{"formula": "Ti9Se2", "sg": "No. 55", "xc": "DFT-r2SCAN", "remark": "metallic, and in good metals electrons carry most of the heat", "bulk over shear modulus": 2.09, "longitudinal sound speed [km/s]": 5.99, "transverse sound speed [km/s]": 3.24, "mean sound speed [km/s]": 3.61, "Debye temperature [K]": 421, "minimum lattice thermal conductivity [W/(m K)]": 1.1}
{"formula": "Sr6Au3Zn", "sg": "P21/m", "xc": "DFT-r2SCAN", "states at Fermi level with spin-orbit coupling [per eV per atom]": 0.67}
{"formula": "IrRu2Sc3", "sg": "No. 164", "xc": "DFT-r2SCAN", "colour CIELAB (L*)": 71, "colour CIELAB (a*)": -4, "colour CIELAB (b*)": 3, "colour CIELAB (C*)": 5}
{"formula": "Pb3Zr5Te", "sg": "No. 193", "xc": "DFT-r2SCAN", "colour CIELAB (L*)": 72, "colour CIELAB (a*)": 3, "colour CIELAB (b*)": -3, "colour CIELAB (C*)": 4}